{"compound": "c-Si", "system": "Pt_Si–S_Si pair, charge state -1, total spin 1/2, point group approx. Cs", "method": "DD-PBE0 on HSE06 geometries", "remark": "this charge is never the stable one", "combined contribution of all platinum atoms to the net spin magnetisation [electrons]": 0.22, "combined contribution of all sulfur atoms to the net spin magnetisation [electrons]": 0.02, "combined contribution of all silicon atoms to the net spin magnetisation [electrons]": 0.76}
{"compound": "gaseous SiH2(OSiMe3)", "system": "name: dihydrido(trimethylsiloxo)silicon", "method": "G0W0@ωB97X-D3(BJ)//ωB97X-D3(BJ)", "remark": "not checked against measurements", "ionisation energy of occupied level 7, counted from the highest, degenerate levels grouped [eV]": 13.5, "ionisation energy of occupied level 8, counted from the highest, degenerate levels grouped [eV]": 13.7, "ionisation energy of occupied level 9, counted from the highest, degenerate levels grouped [eV]": 13.7, "ionisation energy of occupied level 10, counted from the highest, degenerate levels grouped [eV]": 14.2, "ionisation energy of occupied level 11, counted from the highest, degenerate levels grouped [eV]": 14.7, "ionisation energy of occupied level 12, counted from the highest, degenerate levels grouped [eV]": 14.7}
{"compound": "InF3(01-12)", "system": "reaction In(CF3COO)* + 2 F* → In vacancy + InF2(CF3COO)(g) at a top In atom (originally bonded to 6 F), 1.17 nm² cell", "method": "r²SCAN+rVV10", "remark": "not checked against measurements", "desorption energy (E_des) of the etch product [eV]": 5.20}
{"compound": "gaseous PdF2", "system": "name: palladium difluoride", "method": "G0W0@ωB97X-D3(BJ)//ωB97X-D3(BJ)", "remark": "not checked against measurements; a ground state's spin is unsure", "ionisation energy of occupied level 13, counted from the highest, degenerate levels grouped [eV]": 16.0, "ionisation energy of occupied level 14, counted from the highest, degenerate levels grouped [eV]": 16.3, "ionisation energy of occupied level 15, counted from the highest, degenerate levels grouped [eV]": 16.4, "ionisation energy of occupied level 16, counted from the highest, degenerate levels grouped [eV]": 17.5, "ionisation energy of occupied level 17, counted from the highest, degenerate levels grouped [eV]": 35.0, "ionisation energy of occupied level 18, counted from the highest, degenerate levels grouped [eV]": 35.6}
{"compound": "amorphous GaZnO_x (Ga/Zn = 5/1)", "system": "O atom (bonded to 2 Ga and 1 Zn; 2.74 Å from the defect) at interstitial H (charge -1; as a hydroxyl; nearest metals Ga at 2.5 Å, Ga at 2.5 Å, Ga at 2.5 Å, Zn at 2.6 Å and Ga at 3.2 Å)", "method": "LAK on r²SCAN geometries", "remark": "such values missed their lab check; a learned potential made the glass; metals trap two of the electrons", "C_Q(¹⁷O) [MHz]": 5.15}
{"compound": "amorphous InZnO_x (In/Zn = 2/1)", "system": "O atom (bonded to 2 In and 2 Zn; 3.35 Å from the defect) at an O vacancy with one H 3.7 Å away (charge -1; as H on metal; the missing O was bonded to 1 In and 2 Zn; the metals nearest to the vacant site are Zn at 1.7 Å, In at 1.8 Å, Zn at 1.8 Å, Zn at 3.0 Å and In at 3.4 Å)", "method": "HSE06 on r²SCAN geometries", "remark": "such values missed their lab check; a learned potential made the glass; it may ionize in a larger cell; metals trap two of the electrons, and in HSE06 such forms are almost never as stable as charge +1; the sign means little, as η is near 1", "C_Q(¹⁷O) [MHz]": 2.43}
{"compound": "one Sc atom filling a single Co vacancy 4.1 Å beneath the Al/Co-terminated (110) facet of CoAl", "method": "RPBE on rescaled rev-vdW-DF2 geometries", "remark": "the same calculation in rev-vdW-DF2 missed its lab check on pure metals", "substitution energy ΔE_sub (Sc source: solid Sc, Co sink: bulk ferromagnetic Co) [eV]": 2.06}
{"compound": "CHOH adsorbate on the Ir(111) slab with a pre-existing adlayer of 1.9 Cp rings/nm²", "system": "cell cross-section 1.61 nm^2", "method": "optB88-vdW//rev-vdW-DF2", "remark": "the same calculation in rev-vdW-DF2 missed its lab check on clean surfaces; the layer has a lower arrangement that the search missed", "ΔEf (vs. CH4(g), H2O(g), H2(g)) [eV]": 1.06}
{"compound": "SiH3N(CH3)2 on Co/Si-terminated CoSi(100) with 13.7 preadsorbed Si atoms per nm²", "system": "cell cross-section 1.17 nm^2", "method": "rev-vdW-DF2", "remark": "this method missed its lab check on clean surfaces", "adsorption energy (negative values indicate binding) [eV]": -0.97}
{"compound": "monoclinic ZrO2", "space_group": "P21/c, no. 14", "system": "Cl_O–Mg_Zr pair, charge -2, spin 1/2, on the O site with 3 Zr at a mean 2.09 Å, about C1 symmetry, nucleus: Mg with 5 O at 1.97 to 2.25 Å and 1 Cl at 2.35 Å, part of the defect, 4.63 Å from the atom with the most spin", "method": "HSE06", "remark": "the isotropic part lacks core polarization", "A_iso(²⁵Mg) [MHz]": 0.04, "axial component b of the ²⁵Mg hyperfine tensor (A∥ = A_iso + 2b) [MHz]": -0.03}
{"compound": "amorphous SiO2 with one OH group per six Si atoms (Si36O75H6 model)", "system": "reaction Si-O + CH3OH → Si-OCH3 + H-O of one molecule with one Si-O bond, one 1.64 Å bond taken as typical, in a 132° Si–O–Si linkage with 4 O on the attacked Si and 2 Si on the leaving-group O, reactant state with the molecule nearby", "method": "r²SCAN+rVV10", "remark": "the glass is a bond-switching model", "Si(attacked)–O(leaving) distance [Å]": 1.62, "interatomic distance from the attacked Si center to the O of the reacting molecule [Å]": 5.93, "distance between the attacking molecule's oxygen and the transferring hydrogen [Å]": 0.97, "interatomic distance between the departing O and the migrating H [Å]": 7.33}
{"compound": "splitting of Sn(OH)2F-OSn(OH)3 (SnO2 model cluster) at the Sn–O bond by H2O2 (its O–O bond remaining unbroken) under aqueous conditions", "system": "3 additional explicit H₂O, etchant at 1 mol L⁻¹, path starting with binding of the new group at the metal center", "method": "PBE0-D3(BJ)/SMD//B3LYP-D4", "remark": "this method missed its lab check; the change with temperature is unreliable; the metal has fewer neighbors than in many solids, so may react far more easily than its film; the metal may hold too few waters; ωB97M-V's barriers on metals are below measured ones; forms with a further bridge, which can be much lower, were left out", "common logarithm of the transition-state theory (TST) rate per bond per second in 1 molar etchant at 80 °C": 6.2}